With MACE-MPA-0 (machine-learned potential), we obtain for InGa$_7$N$_8$ (No. 35) (remark: doubtful: it includes the strain energy of another functional's geometry) an enthalpy of formation of -0.2 eV/atom.
Calculations on CoNiPAs (No. 25) (at 4 GPa) with LDA yield a density of states within about 0.2 eV of the Fermi energy of 0.591 states/eV per atom.
Calculations on RuTiCN (P63mc) with MACE-MPA-0 (machine-learned potential) yield a G$_{VRH}$ of 73.22 GPa, a modulus of elasticity (Hill average) of 194.7 GPa, a single-crystal elastic constant C11 of 309.2 GPa, a single-crystal elastic constant C12 of 130.9 GPa, a single-crystal elastic constant C13 of 121.4 GPa and a single-crystal elastic constant C33 of 353.3 GPa.
Calculations on CoNi$_2$Pd (No. 65) with LDA yield a magnetic moment per atom of 0.8 μB/atom.
With PBE+D3(BJ), we obtain for Li3Ag (Fm-3m) (+0.8% biaxial strain in the (001) plane) a calculated band-gap energy of 0.0 eV.
Calculations on Cd$_5$Zn$_3$SSe$_7$ (No. 160) (-2.4% biaxial strain in the (0001) plane) with Stillinger-Weber (force field) yield a strain energy of 12.12 meV/atom and an average in-plane stress (tensile positive) of -3.223 GPa.
With GGA-PBE, we obtain for ScBi (No. 225) (at 16 GPa) a density of states within about 0.2 eV of the Fermi energy of 0.187 states/eV per atom and a Fermi velocity averaged over the Fermi surface of 7.443 10⁵ m/s.
Calculations on an isolated sheet of MoSTe with RPBE (remark: doubtful) yield an electron affinity (EA) of 3.3 eV.